r²SCAN gives ZnGa2TeS3 (P1) an elastic stiffness C11 of 69.0 GPa, an elastic stiffness C12 of 34.7 GPa, an elastic stiffness C13 of 37.7 GPa, an elastic stiffness C22 of 69.0 GPa, an elastic stiffness C23 of 37.7 GPa and an elastic stiffness C33 of 75.0 GPa.
r²SCAN predicts that SrBe2N2 (I4/mcm) has a bulk-to-shear modulus ratio of 1.50, a vl of 7.54 km s⁻¹, a shear wave velocity of 4.48 km s⁻¹, a vm of 4.96 km s⁻¹, a Debye temperature (ΘD) of 647 K and a κ_min of 1.8 W/mK.
r2SCAN+U predicts that Na4LiCo3O8 (C2/m) has a CBM effective mass of 2.10 m₀.
r2SCAN+U predicts that CaCrO3 (C2/c) has a formation enthalpy of -2.63 eV/atom.
r²SCAN predicts that Ni13Pt3 (Amm2) has a formation enthalpy of -0.04 eV/atom.
r²SCAN gives YCo4Al8 (I4/mmm) a total magnetic moment per atom of 0.23 μB per atom.
r²SCAN predicts that K2Zn5P4 (Cmcm) has a me* along a of 0.20 m₀, an electron effective mass along c of 0.26 m₀ and an electron effective mass along the b axis of 0.30 m₀.
r²SCAN gives Ti6GaC (R-3) a modulus of rigidity (G) of 61.1 GPa, a Young's modulus E of 158 GPa, a negative ratio of transverse to axial strain of 0.29, a density ρ of 4.93 g/cm3, a bulk modulus B of 128 GPa and a universal anisotropy index A^U of 0.67.